{"formula": "amorphous In-Ga oxide (In:Ga = 2:1)", "case": "O atom (bonded to 4 In; 2.36 Å from the defect) at an O vacancy (charge 0; the missing O was bonded to 3 In; nearest metals In at 1.7 Å, In at 2.0 Å, In at 2.2 Å, In at 3.2 Å and In at 3.3 Å)", "xc": "HSE06 on r2SCAN geometries", "remark": "such values missed their lab check; a learned potential made the glass", "¹⁷O quadrupolar coupling constant C_Q [MHz]": -1.68}
{"formula": "amorphous InGaZnO₄ generated with a cooling rate of 3 K/ps", "case": "O atom (bonded to 1 In, 1 Ga and 1 Zn; 3.43 Å from the defect) at an O vacancy (charge +2; the missing O was bonded to 1 In and 1 Ga; nearest metals In at 2.3 Å, Zn at 2.9 Å, Ga at 3.1 Å, In at 3.2 Å and In at 3.3 Å)", "xc": "HSE06 on r2SCAN geometries", "remark": "such values missed their lab check; a learned potential made the glass; includes a lasting rearrangement of the glass", "¹⁷O quadrupolar coupling constant C_Q [MHz]": 5.98}
{"formula": "amorphous InGaO_x (In/Ga = 1/1)", "case": "O atom (bonded to 3 In and 1 Ga at 1.97 to 2.40 Å), defect-free, quenched sample 8", "xc": "LAK on r2SCAN geometries", "remark": "such values missed their lab check; a learned potential made the glass", "¹⁷O quadrupolar coupling constant C_Q [MHz]": 4.07}
{"formula": "amorphous In-Ga oxide (In:Ga = 1:5)", "case": "O atom (bonded to 3 Ga; 3.13 Å from the defect) at an O vacancy with two H 4.2 and 7.2 Å away (charge +2; as one H on metal and a hydroxyl; the missing O was bonded to 3 Ga; the metals nearest to the vacant site are Ga at 1.9 Å, Ga at 2.2 Å, Ga at 2.3 Å, Ga at 3.0 Å and Ga at 3.0 Å)", "xc": "HSE06 on r2SCAN geometries", "remark": "such values missed their lab check; a learned potential made the glass", "¹⁷O quadrupolar coupling constant C_Q [MHz]": 5.40}
{"formula": "amorphous In-Ga-Zn oxide (In:Ga:Zn = 2:3:1)", "case": "O atom (bonded to 2 Ga and 1 Zn at 1.82 to 2.04 Å), defect-free, quenched sample 6", "xc": "LAK on r2SCAN geometries", "remark": "such values missed their lab check; a learned potential made the glass", "¹⁷O quadrupolar coupling constant C_Q [MHz]": 5.07}
{"formula": "amorphous Ga-Zn oxide (Ga:Zn = 1:5)", "case": "O atom (bonded to 1 Ga and 3 Zn; 3.64 Å from the defect) at interstitial H (charge -1; as H on metal; nearest metals Zn at 1.6 Å, Zn at 1.6 Å, Zn at 2.8 Å, Zn at 2.9 Å and Zn at 3.2 Å)", "xc": "HSE06 on r2SCAN geometries", "remark": "such values missed their lab check; a learned potential made the glass; usually not the lowest form at this charge; includes a lasting rearrangement of the glass", "¹⁷O quadrupolar coupling constant C_Q [MHz]": 3.52}
{"formula": "amorphous InGaO_x (In/Ga = 3/1)", "case": "O atom (bonded to 1 In and 2 Ga; 3.66 Å from the defect) at an O vacancy holding two H (charge +2; as one H on metal and a hydroxyl; the missing O was bonded to 3 In and 1 Ga; nearest metals In at 2.1 Å, Ga at 2.2 Å, In at 2.2 Å, In at 2.5 Å and In at 3.4 Å)", "xc": "HSE06 on r2SCAN geometries", "remark": "such values missed their lab check; a learned potential made the glass", "¹⁷O quadrupolar coupling constant C_Q [MHz]": 5.33}
{"formula": "amorphous multicomponent oxide with In, Ga and Zn cations in a mole ratio of 1:1:2", "case": "O atom (bonded to 1 In and 3 Zn at 2.01 to 2.13 Å), defect-free, quenched sample 7", "xc": "r2SCAN with semicore states", "remark": "such values missed their lab check; a learned potential made the glass", "¹⁷O quadrupolar coupling constant C_Q [MHz]": -1.85}
{"formula": "In₂O₃ (amorphous)", "case": "O atom (bonded to 3 In; 3.56 Å from the defect) at interstitial H (charge -1; as H on metal; nearest metals In at 1.9 Å, In at 2.7 Å, In at 2.9 Å, In at 3.1 Å and In at 3.2 Å)", "xc": "HSE06 on r2SCAN geometries", "remark": "such values missed their lab check; a learned potential made the glass; usually not the lowest form at this charge; the sign means little, as η is near 1", "¹⁷O quadrupolar coupling constant C_Q [MHz]": -3.77}
{"formula": "amorphous multicomponent oxide with In, Ga and Zn cations in a mole ratio of 2:1:3", "case": "O atom (bonded to 1 In and 4 Zn at 1.90 to 2.25 Å), defect-free, quenched sample 4", "xc": "r2SCAN with semicore states", "remark": "such values missed their lab check; a learned potential made the glass; the sign means little, as η is near 1", "¹⁷O quadrupolar coupling constant C_Q [MHz]": 1.12}
{"formula": "amorphous GaZnO_x (Ga/Zn = 1/1)", "case": "O atom (bonded to 2 Ga and 1 Zn at 1.81 to 1.89 Å), defect-free, quenched sample 3", "xc": "r2SCAN with semicore states", "remark": "such values missed their lab check; a learned potential made the glass", "¹⁷O quadrupolar coupling constant C_Q [MHz]": 5.20}
{"formula": "amorphous InZnO_x (In/Zn = 1/5)", "case": "O atom (bonded to 1 In and 3 Zn; 3.74 Å from the defect) at interstitial H (charge +1; as a hydroxyl; nearest metals Zn at 2.4 Å, Zn at 2.4 Å, Zn at 2.5 Å, In at 2.7 Å and Zn at 2.7 Å)", "xc": "r²SCAN", "remark": "such values missed their lab check; a learned potential made the glass", "¹⁷O quadrupolar coupling constant C_Q [MHz]": -2.38, "EFG asymmetry parameter η": 0.25}
{"formula": "amorphous GaZnO_x (Ga/Zn = 2/1)", "case": "O atom (bonded to 1 Ga and 3 Zn; to 2 Ga and 3 Zn without the defect; 2.33 Å from the defect) at an O vacancy holding one H (charge +1; as H on metal; the missing O was bonded to 2 Ga and 2 Zn; nearest metals Zn at 1.9 Å, Ga at 1.9 Å, Zn at 2.4 Å, Ga at 2.4 Å and Zn at 3.4 Å)", "xc": "r²SCAN", "remark": "such values missed their lab check; a learned potential made the glass", "¹⁷O quadrupolar coupling constant C_Q [MHz]": -3.23, "EFG asymmetry parameter η": 0.56}
{"formula": "amorphous In-Ga-Zn oxide (In:Ga:Zn = 10:1:1)", "case": "O atom (bonded to 2 In and 1 Ga at 1.87 to 2.51 Å), defect-free, quenched sample 6", "xc": "LAK on r2SCAN geometries", "remark": "such values missed their lab check; a learned potential made the glass", "¹⁷O quadrupolar coupling constant C_Q [MHz]": 3.86}
{"formula": "Ga₂O₃ (amorphous)", "case": "O atom (bonded to 3 Ga; 3.85 Å from the defect) at interstitial H (charge +1; as a hydroxyl; nearest metals Ga at 2.5 Å, Ga at 2.5 Å, Ga at 2.7 Å, Ga at 2.9 Å and Ga at 3.1 Å)", "xc": "LAK on r2SCAN geometries", "remark": "such values missed their lab check; a learned potential made the glass", "¹⁷O quadrupolar coupling constant C_Q [MHz]": 6.10}
{"formula": "amorphous InZnO_x (In/Zn = 1/3)", "case": "O atom (bonded to 4 Zn at 1.98 to 2.11 Å), defect-free, quenched sample 5", "xc": "r2SCAN with semicore states", "remark": "such values missed their lab check; a learned potential made the glass", "¹⁷O quadrupolar coupling constant C_Q [MHz]": -2.18}
{"formula": "amorphous GaZnO_x (Ga/Zn = 1/2)", "case": "O atom (bonded to 1 Ga and 3 Zn; 2.89 Å from the defect) at an O vacancy holding two H (charge +2; as one H on metal and a hydroxyl; the missing O was bonded to 1 Ga and 3 Zn; nearest metals Ga at 1.7 Å, Zn at 2.1 Å, Zn at 2.3 Å, Zn at 2.9 Å and Ga at 3.4 Å)", "xc": "LAK on r2SCAN geometries", "remark": "such values missed their lab check; a learned potential made the glass", "¹⁷O quadrupolar coupling constant C_Q [MHz]": -2.66}
{"formula": "amorphous InZnO_x (In/Zn = 2/1)", "case": "O atom (bonded to 3 In and 1 Zn; to 2 In and 1 Zn without the defect; 3.07 Å from the defect) at an O vacancy (charge 0; the missing O was bonded to 3 In; nearest metals In at 1.9 Å, In at 2.0 Å, In at 2.5 Å, Zn at 3.0 Å and Zn at 3.1 Å)", "xc": "HSE06 on r2SCAN geometries", "remark": "such values missed their lab check; a learned potential made the glass", "¹⁷O quadrupolar coupling constant C_Q [MHz]": 3.25}
{"formula": "amorphous multicomponent oxide with In, Ga and Zn cations in a mole ratio of 2:1:1", "case": "O atom (bonded to 1 In, 1 Ga and 1 Zn; to 2 In, 1 Ga and 1 Zn without the defect; 2.52 Å from the defect) at an O vacancy with one H 2.9 Å away (charge -1; as H on metal; the missing O was bonded to 2 In, 1 Ga and 1 Zn; the metals nearest to the vacant site are Ga at 1.6 Å, In at 1.9 Å, Zn at 2.3 Å, In at 2.3 Å and Zn at 3.0 Å)", "xc": "HSE06 on r2SCAN geometries", "remark": "such values missed their lab check; a learned potential made the glass; it may ionize in a larger cell; metals trap two of the electrons, and in HSE06 such forms are almost never as stable as charge +1", "¹⁷O quadrupolar coupling constant C_Q [MHz]": 5.93}
{"formula": "amorphous multicomponent oxide with In, Ga and Zn cations in a mole ratio of 4:1:1", "case": "O atom (bonded to 2 In and 2 Ga; 3.54 Å from the defect) at an O vacancy holding one H (charge -1; as H on metal; the missing O was bonded to 4 In; nearest metals In at 1.8 Å, In at 2.1 Å, In at 2.5 Å, In at 2.5 Å and Ga at 3.4 Å)", "xc": "HSE06 on r2SCAN geometries", "remark": "such values missed their lab check; a learned potential made the glass; it may ionize in a larger cell; metals trap two of the electrons, and in HSE06 such forms are almost never as stable as charge +1", "¹⁷O quadrupolar coupling constant C_Q [MHz]": 4.89}
{"formula": "amorphous multicomponent oxide with In, Ga and Zn cations in a mole ratio of 3:2:1", "case": "O atom (of a hydroxyl; neighbours Ga at 1.86 Å (which has 5 O), Ga at 2.02 Å (5 O); H at 1.054 Å; 1.05 Å from the defect) at an O vacancy with two H 2.1 and 4.1 Å away (charge +2; as one H on metal and a hydroxyl; the missing O was bonded to 1 In and 2 Ga; the metals nearest to the vacant site are Ga at 2.4 Å, In at 2.5 Å, Ga at 2.6 Å, In at 3.2 Å and In at 3.3 Å)", "xc": "HSE06 on r2SCAN geometries", "remark": "such values missed their lab check; a learned potential made the glass; the sign means little, as η is near 1", "¹⁷O quadrupolar coupling constant C_Q [MHz]": 3.42, "EFG asymmetry parameter η": 0.95}
{"formula": "amorphous GaZnO_x (Ga/Zn = 5/1)", "case": "O atom (of a hydroxyl; neighbours Ga at 1.86 Å (which has 5 O), Ga at 1.94 Å (5 O); H at 0.997 Å; 1.0 Å from the defect) at interstitial H (charge +1; as a hydroxyl; nearest metals Ga at 2.3 Å, Ga at 2.3 Å, Ga at 2.5 Å, Ga at 3.3 Å and Ga at 3.3 Å)", "xc": "r²SCAN", "remark": "such values missed their lab check; a learned potential made the glass", "¹⁷O quadrupolar coupling constant C_Q [MHz]": 6.70, "EFG asymmetry parameter η": 0.50}
{"formula": "amorphous InZnO_x (In/Zn = 1/1)", "case": "O atom (bonded to 2 In and 2 Zn at 1.96 to 2.23 Å), defect-free, quenched sample 6", "xc": "LAK on r2SCAN geometries", "remark": "such values missed their lab check; a learned potential made the glass; the sign means little, as η is near 1", "¹⁷O quadrupolar coupling constant C_Q [MHz]": 1.61}
{"formula": "amorphous InGaO_x (In/Ga = 1/2)", "case": "O atom (neighbours Ga at 1.88 Å (which has 5 O), Ga at 2.01 Å (6 O), In at 2.17 Å (6 O), In at 2.34 Å (6 O); 2.69 Å from the defect) at an O vacancy (charge +2; the missing O was bonded to 1 In and 2 Ga; nearest metals Ga at 2.1 Å, In at 2.1 Å, Ga at 2.2 Å, Ga at 2.6 Å and Ga at 3.4 Å)", "xc": "HSE06 on r2SCAN geometries", "remark": "such values missed their lab check; a learned potential made the glass", "¹⁷O quadrupolar coupling constant C_Q [MHz]": 0.40, "EFG asymmetry parameter η": 0.73}
{"formula": "amorphous In-Ga-Zn oxide (In:Ga:Zn = 3:1:2)", "case": "O atom (bonded to 1 In and 2 Ga; to 2 In and 2 Ga without the defect; 3.81 Å from the defect) at an O vacancy (charge 0; the missing O was bonded to 4 In; nearest metals In at 2.0 Å, In at 2.1 Å, In at 2.2 Å, In at 2.6 Å and Ga at 3.5 Å)", "xc": "HSE06 on r2SCAN geometries", "remark": "such values missed their lab check; a learned potential made the glass; includes a lasting rearrangement of the glass", "¹⁷O quadrupolar coupling constant C_Q [MHz]": 4.07}
{"formula": "amorphous InZnO_x (In/Zn = 1/2)", "case": "O atom (bonded to 2 In and 1 Zn; 3.31 Å from the defect) at an O vacancy with one H 4.2 Å away (charge -1; as H on metal; the missing O was bonded to 2 In and 2 Zn; the metals nearest to the vacant site are In at 1.6 Å, Zn at 2.0 Å, Zn at 2.5 Å, In at 3.1 Å and Zn at 3.3 Å)", "xc": "r²SCAN", "remark": "such values missed their lab check; a learned potential made the glass; it may ionize in a larger cell; metals trap two of the electrons, and in HSE06 such forms are almost never as stable as charge +1", "¹⁷O quadrupolar coupling constant C_Q [MHz]": -4.13, "EFG asymmetry parameter η": 0.48}
{"formula": "amorphous InZnO_x (In/Zn = 5/1)", "case": "O atom (bonded to 4 In at 2.14 to 2.28 Å), defect-free, quenched sample 4", "xc": "r2SCAN with semicore states", "remark": "such values missed their lab check; a learned potential made the glass; the sign means little, as η is near 1", "¹⁷O quadrupolar coupling constant C_Q [MHz]": -1.59}
{"formula": "amorphous multicomponent oxide with In, Ga and Zn cations in a mole ratio of 1:4:1", "case": "O atom (bonded to 2 Ga and 1 Zn; 2.54 Å from the defect) at an O vacancy holding one H (charge +1; as H on metal; the missing O was bonded to 3 Ga and 1 Zn; nearest metals Ga at 1.8 Å, Ga at 2.0 Å, Ga at 2.4 Å, Zn at 2.6 Å and Ga at 3.6 Å)", "xc": "r²SCAN", "remark": "such values missed their lab check; a learned potential made the glass", "¹⁷O quadrupolar coupling constant C_Q [MHz]": 6.05, "EFG asymmetry parameter η": 0.55}
{"formula": "amorphous multicomponent oxide with In, Ga and Zn cations in a mole ratio of 1:1:4", "case": "O atom (bonded to 1 Ga and 3 Zn; 3.96 Å from the defect) at an O vacancy with one H 3.8 Å away (charge -1; as H on metal; the missing O was bonded to 1 In, 1 Ga and 2 Zn; the metals nearest to the vacant site are Zn at 1.6 Å, In at 1.6 Å, Zn at 2.1 Å, Zn at 2.4 Å and Ga at 2.9 Å)", "xc": "LAK on r2SCAN geometries", "remark": "such values missed their lab check; a learned potential made the glass; it may ionize in a larger cell; metals trap two of the electrons, and in HSE06 such forms are almost never as stable as charge +1", "¹⁷O quadrupolar coupling constant C_Q [MHz]": -2.94}
{"formula": "amorphous multicomponent oxide with In, Ga and Zn cations in a mole ratio of 1:3:2", "case": "O atom (bonded to 1 In, 2 Ga and 1 Zn; to 1 In, 1 Ga and 1 Zn without the defect; 3.70 Å from the defect) at an O vacancy holding one H (charge -1; as H on metal; the missing O was bonded to 2 Ga and 2 Zn; nearest metals Ga at 1.8 Å, Zn at 2.2 Å, Ga at 2.4 Å, Zn at 3.3 Å and Ga at 3.6 Å)", "xc": "r²SCAN", "remark": "such values missed their lab check; a learned potential made the glass; metals trap two of the electrons, and in HSE06 such forms are almost never as stable as charge +1", "¹⁷O quadrupolar coupling constant C_Q [MHz]": 3.16, "EFG asymmetry parameter η": 0.76}
{"formula": "amorphous multicomponent oxide with In, Ga and Zn cations in a mole ratio of 1:3:6", "case": "O atom (bonded to 1 In, 1 Ga and 2 Zn; to 1 Ga and 3 Zn without the defect; 3.67 Å from the defect) at interstitial H (charge +1; as a hydroxyl; nearest metals Zn at 2.4 Å, Zn at 2.4 Å, Zn at 2.5 Å, Ga at 2.6 Å and Zn at 2.6 Å)", "xc": "r²SCAN", "remark": "such values missed their lab check; a learned potential made the glass", "¹⁷O quadrupolar coupling constant C_Q [MHz]": 4.14, "EFG asymmetry parameter η": 0.16}